DFT results

crystal	space group	functional	remark	total magnetic moment per atom [μ_B/atom]
Mo2SeS3	P-6m2	r2SCAN+rVV10	-	0.00
VMoB2	Amm2	r2SCAN+rVV10	-	0.00
ScW15Rh48	Fmm2	DFT (r2SCAN)	-	0.00
InAlN2	Pmc21	r2SCAN+rVV10	-	0.00
Sc2Ir2Al	Immm	DFT (r2SCAN)	-	0.00
Gd3Bi2O8	Cm	r2SCAN+rVV10	the magnetic order is undecided	0.00
WMo2O6	P42/mnm	r2SCAN+U+rVV10	-	0.00
Bi14Mo5O36	C2	DFT (r2SCAN)	-	0.00
CeHf2N4	Cmcm	r2SCAN+rVV10	-	0.00
KNaLaNbO5	P4/nmm	hybrid DFT (HSE06)	-	0.00
Na2MgSiO4	Pc	r2SCAN+rVV10	-	0.00
Bi7AlGe8Te20	P3m1	r2SCAN+D4	-	0.00
Y2Ru	I4/mcm	DFT (r2SCAN)	-	0.00
LuBi24Ga7O48	Cm	r2SCANh	-	0.00
TbNiGa4	Cmcm	DFT (r2SCAN)	4f moments left out	0.00
Ta3GaN	Cmcm	DFT (r2SCAN)	-	0.00
rucklidgeite (PbBi2Te4)	R-3m	r2SCAN+rVV10	-	0.00
Pd7In5	C2/m	DFT (r2SCAN)	-	0.00
wolframite-type MnMoO4	P2/c	DFT (r2SCAN)	-	0.00
NbPd5Ag2	I4/mmm	DFT (r2SCAN)	-	0.00
YCo8O4(PO4)3F4	P1	r2SCAN+U	-	0.00
CdGaAlTe4	I-4	HSE06+D3	-	0.00
GdHfB4	P6/mmm	DFT (r2SCAN)	-	0.00
Pb16AuZr12Ti3O48	P1	DFT (r2SCAN)	the magnetic order is undecided	0.01